La2Pd (R-3m) by HSE06 -> calculated band-gap energy 0.00 eV
tetragonal Rh6CoCuGa8 (No. 139) by PBEsol+DMFT -> calculated band-gap energy 0.00 eV